Computed values

Calculations on NiPd3Te6 (R3m) with DFT (PBEsol) yield a V/N of 22.5 Å³ per atom. Calculations on Fr2HfCl6 (P-3m1) with r²SCAN0 yield a calculated Eg of 6.65 eV. Calculations on YMgAl4 (F-43m) with DFT-LDA yield an electronic density of states near the Fermi level (within about 0.2 eV) of 0.719 states/eV per atom. Calculations on InAl4P4N (Imm2) with DFT (PBEsol) yield a lowest optical phonon frequency at Γ (imaginary shown as negative) of 74.90 cm^-1. Calculations on C2N2O3 (Pnma) with HSE06+D3(BJ) yield a calculated Eg of 4.30 eV. With hybrid DFT (HSE06), we obtain for ilmenite-type ZnGeO3 (R-3) (-1.5% biaxial strain in the (11-20) plane) a calculated lowest direct band-gap energy E_dir of 4.648 eV and a median optical transition energy E_med of 12.41 eV. Calculations on Cs2RbIrO6 (Fm-3m) with DFT-LDA yield a V/N of 17.7 Å³ per atom. Calculations on ordered HgSe0.2Te0.8 (I-4m2) with SevenNet-l3i5 (machine-learned potential) yield a V/N of 35.7 Å³ per atom. With DFT-LDA, we obtain for ilmenite nickel titanate (R-3) a maximum site-projected spin moment of 1.489 μ_B. In experiments on it, the ordered moment is 2.3 μB (for Ni, neutron diffraction). With DFT-LDA, we obtain for ordered GeS0.5Te1.5 (P-3m1) an electronic density of states near the Fermi level (within about 0.4 eV) of 0.552 states/eV per atom. With hybrid DFT (HSE06), we obtain for Ba5Bi2OSe (P4/mmm) a calculated lowest direct band-gap energy E_dir of 1.068 eV. Calculations on Ba2SO (Cc) with DFT-LDA (remark: doubtful: it includes the strain energy of another functional's geometry) yield a formation energy from the elements of -2.51 eV/atom. Calculations on MoRuCoAl9 (R3) with SOGGA (remark: doubtful: it includes the strain energy of another functional's geometry) yield a formation energy from the elements of -0.28 eV/atom. With MACE-MPA-0 (machine-learned potential), we obtain for VRuNiPt (Pmmm) a V/N of 13.3 Å³ per atom. Calculations on Pt8Al (I4/mmm) (uniaxial strain ε = -3% along [001]) with GFN1-xTB (tight binding) yield a strain energy per atom of 3.966 meV atom⁻¹ and a uniaxial stress (tension positive) of -2.316 GPa. Calculations on Y2Ni6AlTl3 (C2/m) (biaxial ε∥ = +1%, (100) plane) with DFT (PBEsol) yield a V/N of 16.8 Å³ per atom. With DFT (r2SCAN), we obtain for Cs2PdH6 (Fm-3m) (constrained to the Rb2PdH6 lattice) a B0 of 26 GPa. Calculations on FePtPd3Cu3 (Pmm2) with EAM (force field) yield a lowest optical phonon frequency at Γ (imaginary shown as negative) of 100.1 cm^-1. With optB88-vdW, we obtain for infinite-layer SrCuO2 (P4/mmm) (-1.5% uniaxial strain along [001]) an electronic density of states near the Fermi level (within about 0.2 eV) of 0.176 states/eV per atom and a ⟨vF⟩ of 6.851 10⁵ m/s. Calculations on Nb6MoPd (I4/mmm) with MACE-MPA-0 (machine-learned potential) yield a shear modulus (VRH average) of 49.00 GPa, a Young's modulus (Voigt–Reuss–Hill average) of 136.3 GPa, an elastic modulus C11 of 267.4 GPa, an elastic modulus C12 of 189.5 GPa, an elastic modulus C13 of 159.7 GPa and an elastic modulus C33 of 328.9 GPa. Calculations on C26H16Se2 (P2/c) with HSE06+D3(BJ) yield a calculated lowest direct band-gap energy E_dir of 3.144 eV. Calculations on V3NiN (Pm-3m) (constrained to the V3PtN lattice) with DFT-LDA yield a total magnetic moment per atom of 0.00 μB per atom. With evGW0@r²SCAN, we obtain for C5H8Te3 (C2/c) a calculated lowest direct band-gap energy E_dir of 2.471 eV. Calculations on In2Al4As5Bi (P3m1) (biaxial ε∥ = -2.25%, (0001) plane) with hybrid DFT (HSE06) yield a V/N of 25.2 Å³ per atom.